Formula  Space group  Functional  Result
Hg4TaCl6  C2/m  r2SCAN+rVV10  photon-energy span of the optically clear window above the lowest-lying plasmon mode 0.00 eV; width of the photon-energy interval showing hyperbolic behaviour 2.05 eV; CIELAB chroma C*<sub>ab</sub> 36; color coordinate L* 72; red–green coordinate a* 2; b* 36
orthorhombic Na<sub>5</sub>Bi<sub>4</sub>  Immm  r2SCAN+rVV10  photon-energy span of the optically clear window above the lowest-lying plasmon mode 0.00 eV; width of the photon-energy interval showing hyperbolic behaviour 2.19 eV; CIELAB chroma C*<sub>ab</sub> 2; color coordinate L* 85; red–green coordinate a* -1; b* -1
tetragonal AcBiTe  P4/nmm  r2SCAN  photon-energy span of the optically clear window above the lowest-lying plasmon mode 0.00 eV; width of the photon-energy interval showing hyperbolic behaviour 1.56 eV; CIELAB chroma C*<sub>ab</sub> 17; color coordinate L* 54; red–green coordinate a* 14; b* -9
rhombohedral ordered InTe<sub>0.5</sub>Se<sub>0.5</sub>  R-3m  r2SCAN  photon-energy span of the optically clear window above the lowest-lying plasmon mode 0.00 eV; width of the photon-energy interval showing hyperbolic behaviour 0.00 eV; CIELAB chroma C*<sub>ab</sub> 20; color coordinate L* 66; red–green coordinate a* -9; b* -17
trigonal NaNb<sub>2</sub>Te<sub>4</sub>  P3m1  r2SCAN  photon-energy span of the optically clear window above the lowest-lying plasmon mode 0.52 eV; width of the photon-energy interval showing hyperbolic behaviour 0.04 eV; CIELAB chroma C*<sub>ab</sub> 11; color coordinate L* 69; red–green coordinate a* -6; b* 9
K2CaHg  Pbcm  r2SCAN+rVV10  photon-energy span of the optically clear window above the lowest-lying plasmon mode 0.00 eV; width of the photon-energy interval showing hyperbolic behaviour 0.00 eV; CIELAB chroma C*<sub>ab</sub> 1; color coordinate L* 86; red–green coordinate a* -1; b* 1
cubic BaOsO<sub>3</sub>  -  r2SCAN  photon-energy span of the optically clear window above the lowest-lying plasmon mode 1.80 eV; width of the photon-energy interval showing hyperbolic behaviour 0.58 eV; CIELAB chroma C*<sub>ab</sub> 28; color coordinate L* 53; red–green coordinate a* 13; b* 25
monoclinic RaBaCu<sub>4</sub>As<sub>4</sub>  C2/m  r2SCAN  photon-energy span of the optically clear window above the lowest-lying plasmon mode 0.00 eV; width of the photon-energy interval showing hyperbolic behaviour 0.17 eV; CIELAB chroma C*<sub>ab</sub> 5; color coordinate L* 58; red–green coordinate a* 4; b* -2
hexagonal TlTaS<sub>2</sub>  P6<sub>3</sub>/mmc  r2SCAN  photon-energy span of the optically clear window above the lowest-lying plasmon mode 0.00 eV; width of the photon-energy interval showing hyperbolic behaviour 0.31 eV; CIELAB chroma C*<sub>ab</sub> 10; color coordinate L* 58; red–green coordinate a* 9; b* -4
AlB2-type ScB2  P6/mmm  r2SCAN  photon-energy span of the optically clear window above the lowest-lying plasmon mode 0.00 eV; width of the photon-energy interval showing hyperbolic behaviour 0.00 eV; color coordinate L* 69; lowest plasma energy E<sub>p</sub> over electric-field directions 5.32 eV; Q<sub>LSP</sub> (−ε′/ε″) at 633 nm 0.00
NaWO3  Pm-3m  r2SCAN  photon-energy span of the optically clear window above the lowest-lying plasmon mode 1.71 eV; width of the photon-energy interval showing hyperbolic behaviour 0.00 eV; CIELAB chroma C*<sub>ab</sub> 90; color coordinate L* 92; red–green coordinate a* -17; b* 89
trigonal Mg<sub>3</sub>Cu<sub>2</sub>Sn<sub>3</sub>  P3m1  r2SCAN  photon-energy span of the optically clear window above the lowest-lying plasmon mode 0.00 eV; width of the photon-energy interval showing hyperbolic behaviour 0.00 eV; CIELAB chroma C*<sub>ab</sub> 37; color coordinate L* 71; red–green coordinate a* 37; b* -4
orthorhombic LiN  Immm  r2SCAN  photon-energy span of the optically clear window above the lowest-lying plasmon mode 1.63 eV; width of the photon-energy interval showing hyperbolic behaviour 2.02 eV; CIELAB chroma C*<sub>ab</sub> 4; color coordinate L* 78; red–green coordinate a* 3; b* -2
monoclinic SrHf<sub>2</sub>Se<sub>4</sub>  P2/m  r2SCAN+rVV10  photon-energy span of the optically clear window above the lowest-lying plasmon mode 0.13 eV; width of the photon-energy interval showing hyperbolic behaviour 0.98 eV; CIELAB chroma C*<sub>ab</sub> 15; color coordinate L* 54; red–green coordinate a* -3; b* -15
hexagonal BaCu<sub>2</sub>Ga  P6<sub>3</sub>/mmc  r2SCAN+rVV10  photon-energy span of the optically clear window above the lowest-lying plasmon mode 0.00 eV; width of the photon-energy interval showing hyperbolic behaviour 0.00 eV; CIELAB chroma C*<sub>ab</sub> 15; color coordinate L* 82; red–green coordinate a* -6; b* 14
tetragonal Ba<sub>2</sub>NbO<sub>2</sub>F<sub>4</sub>  I4/mmm  r2SCAN+rVV10  photon-energy span of the optically clear window above the lowest-lying plasmon mode 2.85 eV; width of the photon-energy interval showing hyperbolic behaviour 1.35 eV; CIELAB chroma C*<sub>ab</sub> 11; color coordinate L* 23; red–green coordinate a* 0.00; b* -11
monoclinic Lu<sub>2</sub>C<sub>2</sub>IBr  Cm  r2SCAN+rVV10  photon-energy span of the optically clear window above the lowest-lying plasmon mode 0.55 eV; width of the photon-energy interval showing hyperbolic behaviour 2.01 eV; CIELAB chroma C*<sub>ab</sub> 24; color coordinate L* 60; red–green coordinate a* 5; b* 23
orthorhombic BiF<sub>4</sub>  Cmce  r2SCAN+rVV10  photon-energy span of the optically clear window above the lowest-lying plasmon mode 0.13 eV; width of the photon-energy interval showing hyperbolic behaviour 0.24 eV; CIELAB chroma C*<sub>ab</sub> 25; color coordinate L* 46; red–green coordinate a* -11; b* 22
WI2F6  Fmm2  r2SCAN  photon-energy span of the optically clear window above the lowest-lying plasmon mode 1.33 eV; width of the photon-energy interval showing hyperbolic behaviour 1.54 eV; CIELAB chroma C*<sub>ab</sub> 9; color coordinate L* 51; red–green coordinate a* -9; b* 3
trigonal Hg<sub>3</sub>IrF<sub>6</sub>  P-31m  r2SCAN  photon-energy span of the optically clear window above the lowest-lying plasmon mode 0.11 eV; width of the photon-energy interval showing hyperbolic behaviour 2.08 eV; CIELAB chroma C*<sub>ab</sub> 4; color coordinate L* 83; red–green coordinate a* -1; b* 4
cubic MgPdSi  F-43m  r2SCAN  photon-energy span of the optically clear window above the lowest-lying plasmon mode 0.00 eV; width of the photon-energy interval showing hyperbolic behaviour 0.00 eV; CIELAB chroma C*<sub>ab</sub> 25; color coordinate L* 94; red–green coordinate a* -7; b* 24
rhombohedral LiWO<sub>3</sub>  R3c  r2SCAN  photon-energy span of the optically clear window above the lowest-lying plasmon mode 1.75 eV; width of the photon-energy interval showing hyperbolic behaviour 0.09 eV; CIELAB chroma C*<sub>ab</sub> 71; color coordinate L* 64; red–green coordinate a* 21; b* 68
BiNbSe2  P-6m2  r2SCAN+rVV10  photon-energy span of the optically clear window above the lowest-lying plasmon mode 0.00 eV; width of the photon-energy interval showing hyperbolic behaviour 0.05 eV; CIELAB chroma C*<sub>ab</sub> 9; color coordinate L* 70; red–green coordinate a* 0.00; b* -9
IrBr2F2  Cmmm  r2SCAN  photon-energy span of the optically clear window above the lowest-lying plasmon mode 0.41 eV; width of the photon-energy interval showing hyperbolic behaviour 0.03 eV; CIELAB chroma C*<sub>ab</sub> 10; color coordinate L* 54; red–green coordinate a* -2; b* 10